When the etch step (*Ge)2(*GeH)Ge(OH) + H2O(g) + NH3(g) → (*Ge)2Ge(OH)2 + *GeH2 + NH3(g) (H2O breaking the Ge-Ge dimer bond, with NH3 as the proton's relay) on H-terminated Ge(100)-(2×1) (one H per dimer atom) (A_cell = 1.28 nm²) is calculated with HSE06-D3(BJ)//r2SCAN+rVV10 with a ωB97M-V cluster correction (remark: r2SCAN+rVV10 missed its lab check on barriers; a higher saddle may lie on the way; other bonds change too; the saddle covers only part of the step), the energy barrier from the adsorbed reactants to the transition state is 1.10 eV, the transition-state energy minus the sum of the isolated reactant energies is 0.19 eV and the backward activation energy Ea,b (adsorbed products as reference) is 0.92 eV. We ran HSE06-D3(BJ)//r2SCAN+rVV10 with a ωB97M-V cluster correction on the reaction O-Si(SiCl3)Cl2* + tBuOH → O-Si(SiCl3)Cl(OtBu)* + HCl (co-reactant's ligand exchange; following O-H* + Si2Cl6 → O-Si(SiCl3)Cl2* + HCl; the grafted Si is bonded to one O of the surface; SiCl3 = trichlorosilyl) on hydroxylated α-cristobalite SiO2(101) (single silanols, 4.9 OH/nm²) (A_cell = 1.63 nm²) (remark: r2SCAN+rVV10 missed its lab check on barriers; a higher saddle may lie on the way) and found that its activation energy, taken as the largest minimum-to-saddle rise is 0.64 eV, its energy of the activated complex with the isolated reactants taken as zero is -0.21 eV, its reverse-direction barrier height, max rise from a minimum to a saddle is 0.59 eV and its overall Ea (max. rise from any state to a later state, incl. desorption) is 0.64 eV. We ran ωB97M-V//r2SCAN+rVV10 on the reaction OH* + MeOH → OMe* + H2O (surface group's replacement) on hydroxylated bixbyite In2O3(111) surface with a bridging OH density of 3.4 nm⁻² (in-plane supercell area 1.78 nm²) (remark: not checked against measurements; the barrier may be largely the molecule's release from another site) and found that its activation barrier from the adsorbed state is 0.49 eV, its ΔE‡ measured from the infinitely separated reactants is -0.65 eV, its barrier for the back reaction out of an intermediate is 0.29 eV and its effective energy barrier including the desorption step (largest climb from any state to any later state) is 1.09 eV. When the reaction Si-Si + CH3OH → Si-OCH3 + H-Si of one molecule with one Si-Si bond in a-Si:H (10% H, H12Si108 cell) (for one 2.38 Å bond taken as typical, between an attacked Si with 4 Si nearest neighbours and a leaving Si with 4, at 96°, 110° and 131° to the bond) is calculated with PBE0-D3(BJ) on r2SCAN+rVV10 geometries (remark: barely checked against measurements; a learned potential made the glass; other bonds change too; probably about 0.2 eV too low, to judge by coupled cluster on molecules; the highest of 2 saddles), the barrier to reaction from the molecule's energetically most favourable state beside the bond is 2.90 eV.